When magnesium orthosilicate (Mg2SiO4) [P-3m1, No. 164] ((0001) plane strained biaxially by -1.6%) is calculated with PET-MAD-S 1.6 (machine-learned potential), the energy relative to the unstrained cell is 4.298 meV/atom and the mean in-plane stress, positive in tension is -4.238 GPa.

We ran GAM on Zn2Hg2SSe3 [P3m1, No. 156] ((0001) plane strained biaxially by +1.6%) and found that its energy relative to the unstrained cell is 3.036 meV/atom and its mean in-plane stress, positive in tension is 1.196 GPa.

We ran PBEsol on ZrTiGe2O8 [I-4, No. 82] ((001) plane strained biaxially by +1.2%) and found that its energy relative to the unstrained cell is 4.184 meV/atom and its mean in-plane stress, positive in tension is 5.566 GPa.

We ran SevenNet-l3i5 (machine-learned potential) on niobium (Nb) (-1% strain applied along the [001] axis) and found that its energy relative to the unstrained cell is 0.637 meV/atom and its uniaxial stress, positive in tension is -1.114 GPa.

When In4PbGe3Te4 [Pm, No. 6] ((001) plane strained biaxially by +0.75%) is calculated with HSE06+D3(BJ), the energy relative to the unstrained cell is 0.634 meV/atom and the mean in-plane stress, positive in tension is 0.327 GPa.

We ran PET-MAD-S 1.6 (machine-learned potential) on Ta5Pd2 [I4/mmm, No. 139] (+3.6% strain applied along the [100] axis) and found that its energy relative to the unstrained cell is 2.748 meV/atom and its uniaxial stress, positive in tension is 1.361 GPa.

We ran SevenNet-0 (machine-learned potential) on Mg2ZrTiO6 [R3, No. 146] ((11-20) plane strained biaxially by +2%) and found that its energy relative to the unstrained cell is 7.053 meV/atom and its mean in-plane stress, positive in tension is 4.888 GPa.

We ran EAM (force field) on Ti6W5Al [Immm] (+3% uniaxial strain along [100]) and found that its energy relative to the unstrained cell is 10.78 meV/atom and its uniaxial stress, positive in tension is 6.901 GPa.

When Zn3CdHgSeTe4 [Pm, No. 6] (-1.5% strain applied along the [010] axis) is calculated with PBEsol, the energy relative to the unstrained cell is 0.830 meV/atom and the uniaxial stress, positive in tension is -0.651 GPa.

When C20H16Br2 [P-1, No. 2] ((001) plane strained biaxially by -0.8%) is calculated with rVV10, the energy relative to the unstrained cell is 0.094 meV/atom and the mean in-plane stress, positive in tension is -0.196 GPa.

We ran WC on Mn2C [Pnnm, No. 58] (+1.6% strain applied along the [010] axis) and found that its energy relative to the unstrained cell is 1.409 meV/atom and its uniaxial stress, positive in tension is 3.258 GPa.

We ran MEAM (force field) on Pt5Ni2 [I4/mmm, No. 139] (+1% strain applied along the [110] axis) and found that its energy relative to the unstrained cell is 0.712 meV/atom and its uniaxial stress, positive in tension is 1.655 GPa.

We ran PBEsol on KNaCu2TeSe [P-3m1] (+3.6% shear strain between [11-20] and [1-100]) and found that its energy relative to the unstrained cell is 2.672 meV/atom and its shear stress is 1.083 GPa.

When Ba3SrTaNbO9 [P3m1] (+1% biaxial strain in the (0001) plane) is calculated with PBEsol, the energy relative to the unstrained cell is 1.596 meV/atom and the mean in-plane stress, positive in tension is 1.770 GPa.

We ran AM05 on SrAg3Al2 [P6/mmm, No. 191] (-3% strain applied along the [0001] axis) (remark: doubtful) and found that its energy relative to the unstrained cell is 5.097 meV/atom.

When HfCl4 [P2/c] (-1% biaxial strain in the (001) plane) is calculated with PET-MAD-S 1.6+D3(BJ) (machine-learned potential), the energy relative to the unstrained cell is 0.424 meV/atom and the mean in-plane stress, positive in tension is -0.265 GPa.

We ran CHGNet 0.3.0 (machine-learned potential) on cesium silver bismuth bromide (Cs2AgBiBr6) [Fm-3m, No. 225] (biaxially strained by +3% in the (111) plane, cell otherwise fixed) and found that its energy relative to the unstrained cell is 6.660 meV/atom and its mean in-plane stress, positive in tension is 0.852 GPa.

We ran r2SCAN on Ge7Si [P-4m2, No. 115] (+2% strain applied along the [100] axis) and found that its energy relative to the unstrained cell is 3.606 meV/atom and its uniaxial stress, positive in tension is 2.957 GPa.

We ran SevenNet-l3i5+D3(BJ) (machine-learned potential) on COSe [R3m, No. 160] ((10-10) plane strained biaxially by +3%) and found that its energy relative to the unstrained cell is 1.414 meV/atom and its mean in-plane stress, positive in tension is 0.210 GPa.

When Ca2MgNi4Al3 [P-4m2, No. 115] (uniaxial [001] strain of +1.6%, laterally clamped) is calculated with PBEsol, the energy relative to the unstrained cell is 1.488 meV/atom and the uniaxial stress, positive in tension is 1.676 GPa.

We ran MACE-MPA-0 (machine-learned potential) on Hf2Co6B [Fm-3m] (+1.5% biaxial strain in the (001) plane) and found that its energy relative to the unstrained cell is 4.226 meV/atom and its mean in-plane stress, positive in tension is 3.610 GPa.

We ran PBEsol on In2Al5Sb6As [R3m, No. 160] ((0001) plane strained biaxially by -1.5%) and found that its energy relative to the unstrained cell is 4.652 meV/atom and its mean in-plane stress, positive in tension is -1.688 GPa.

When In4Al3Sb2As5 [R3m, No. 160] ((10-10) plane strained biaxially by -1.6%) is calculated with PET-OMat-S (machine-learned potential), the energy relative to the unstrained cell is 4.660 meV/atom and the mean in-plane stress, positive in tension is -1.621 GPa.

When SnPtS4 [P-4m2] (+3% uniaxial strain along [001]) is calculated with PBEsol, the energy relative to the unstrained cell is 3.136 meV/atom and the uniaxial stress, positive in tension is 1.608 GPa.

When ScZn3AlO6 [R3m, No. 160] ((11-20) plane strained biaxially by -2.25%) is calculated with SevenNet-0 (machine-learned potential), the energy relative to the unstrained cell is 8.329 meV/atom and the mean in-plane stress, positive in tension is -5.025 GPa.

We ran GFN1-xTB (tight binding) on nevskite (bismuth monoselenide) (-0.75% strain applied along the [1-100] axis) and found that its energy relative to the unstrained cell is 0.245 meV/atom and its uniaxial stress, positive in tension is -0.390 GPa.

We ran r2SCAN on In3GaPAs3 [P3m1, No. 156] ((0001) plane strained biaxially by -0.75%) and found that its energy relative to the unstrained cell is 1.339 meV/atom and its mean in-plane stress, positive in tension is -1.056 GPa.

When Mg3Pb4S3Se4 [R3m, No. 160] (+2.25% [11-20]/[0001] shear strain) is calculated with PET-OMAD-S (machine-learned potential), the energy relative to the unstrained cell is 1.593 meV/atom and the shear stress is 0.959 GPa.

When FeCoPd4Ni5 [Cm, No. 8] ((001) plane strained biaxially by +1.5%) is calculated with EAM (force field), the energy relative to the unstrained cell is 3.315 meV/atom and the mean in-plane stress, positive in tension is 2.727 GPa.

When carbon (C) [R-3m, No. 166] (+1% strain applied along the [0001] axis) is calculated with vdW-DF3-opt1, the energy relative to the unstrained cell is -0.048 meV/atom and the uniaxial stress, positive in tension is 0.408 GPa.

When Cu2CdGeTe4 [I-42m, No. 121] ((001) plane strained biaxially by +2.4%) is calculated with PBEsol, the energy relative to the unstrained cell is 5.531 meV/atom and the mean in-plane stress, positive in tension is 1.342 GPa.

We ran rev-vdW-DF2 on Sn2PtTe6 [P-3m1, No. 164] ((10-10) plane strained biaxially by -2.4%) (remark: doubtful) and found that its energy relative to the unstrained cell is 7.438 meV/atom.